DFT results

BiGaGe<sub>6</sub>O<sub>16</sub> in P-1, no. 2; r2SCAN; heat of formation -1.68 eV per atom
delta-TaN in Fm-3m; r2SCAN; heat of formation -0.96 eV per atom; vs experimental value: TaN (phase not stated): formation enthalpy -58.2 kcal/mol (298 K)
O<sub>2</sub>Sn<sub>3</sub>Sr<sub>7</sub> in Cmmm, no. 65; r2SCAN; heat of formation -1.45 eV per atom
CsN<sub>3</sub>Zr<sub>2</sub> in I4/mmm, no. 139; r2SCAN; heat of formation -1.40 eV per atom